Calculated properties

r²SCAN predicts that the (01-11) ordered Ge0.5Si0.5O2 surface (P3_121) (a half layer of GeO2 termination above GeO2 and Si, from the bulk band edges) has an ionisation energy of 8.3 eV. r²SCAN with HSE06 band edges predicts that H in an interstitial position in κ-Al2O3 (in the growth environment that most promotes this defect) has an energy of defect formation with the Fermi level at the gap centre of 1.16 eV. HSE predicts that the (0 1 0) LiWSbO6 surface (Pbcn) (2 O termination above Li, from the bulk band edges) has an electron affinity χ of 4.9 eV. r²SCAN with HSE06 band edges gives S replacing O in bronze-phase TiO2 (4i site at (0.13, 0, 0.5)) (remark: further charges may be stable) a (+2/+4) CTL above the VBM of 2.13 eV, a (+2/+4) CTL below the CBM of 2.24 eV, a (0/+2) CTL above the VBM of 2.61 eV and a (0/+2) CTL below the CBM of 1.77 eV. r²SCAN+rVV10 gives the (0001) facet of 2H graphite (C) (C termination above C) an E_cleav of 26.0 meV/Å^2 and a mean tensile surface stress (τ_11 + τ_22)/2 of 0.0 N/m. HSE06 on a learned potential's paths gives F migration by the interstitial mechanism in Ca5(BO3)3F (Cm) (charge: -1, path: the easiest) a migration barrier of 0.05 eV. HSE gives the (001) surface of SrB2S4 (P21/c) (ending in Sr over BS, from the bulk band edges) an ionisation energy of 5.9 eV. r²SCAN predicts that the (10-10) B8 BeSe surface (Se termination above 2 Be, from the bulk band edges) has an electron affinity χ of 5.0 eV.